Calculated properties

optB86b-vdW predicts that a bilayer of α-In2Se3 (fourfold side up) on α-In2Se3 (fourfold side down) midway between AbBcA BaCcB and AbBcA CbAaC stacking (under a normal load of 1 GPa, stacking sequence read from the bottom, uppercase = anion) (remark: not checked against measurements; a layer's own planes slip at some shifts, so it may keep its form only by symmetry; sensitive to the choice of valence shells) has an energy (enthalpy) relative to AbBcA BaCcB stacking of 36.29 meV per unit cell and an interlayer spacing between the facing atomic planes of 2.888 Å.